Calculated properties

At the PBEsol on HSE06 geometries level, a complex of a Ga vacancy and a B dopant on a Ga site (VGa–BGa) in wurtzite GaN (charge -2, spin 1/2, about C1 symmetry, nucleus: Ga with 4 N at 1.93 to 2.00 Å, 2.0 Å from the atom with the most spin) (remark: the sign means little, as η is near 1) shows a quadrupole coupling eQVzz/h of ⁶⁹Ga of -15.4 MHz.